| formula | symmetry | case | functional | remark | result |
|---|---|---|---|---|---|
| orthorhombic Ag8S | Immm | - | PBEsol | - | electronic density of states near the Fermi level (within about 0.2 eV) 0.190 states/eV per atom |
| CuIn4 | I4/mmm | - | r²SCAN | - | electronic density of states near the Fermi level (within about 0.2 eV) 0.368 states/eV per atom |
| hexagonal close-packed Os | - | - | PBE | - | electronic density of states near the Fermi level (within about 0.2 eV) 0.599 states/eV per atom; average electron speed at the Fermi level 7.898 10⁵ m/s |
| orthorhombic Au2GeP2 | Cmcm | - | PBE | doubtful | electronic density of states near the Fermi level (within about 0.2 eV) 0.302 states/eV per atom |
| hexagonal Ga2NP | P-6m2 | - | PBEsol+D3(BJ) | doubtful | electronic density of states near the Fermi level (within about 0.2 eV) 0.061 states/eV per atom |
| cubic Al2Rh | Fm-3m | fixed PtAl2 cell | MS2 | - | electronic density of states near the Fermi level (within about 0.2 eV) 0.489 states/eV per atom; average electron speed at the Fermi level 7.997 10⁵ m/s |
| monoclinic AlGaSb2 | Cm | shear strain of +1.12% between the [100] and [010] directions | r²SCAN | - | electronic density of states near the Fermi level (within about 0.2 eV) 0.363 states/eV per atom; average electron speed at the Fermi level 9.725 10⁵ m/s; energy relative to the unstrained structure 0.524 meV atom⁻¹; shearing stress (τ) 0.610 GPa |
| hexagonal VSSe | P-6m2 | fixed MoSSe cell | r²SCAN | - | electronic density of states near the Fermi level (within about 0.2 eV) 0.206 states/eV per atom; electron spin polarization in an energy window around EF -10.86 %; maximum atom-resolved spin moment 1.007 Bohr magnetons |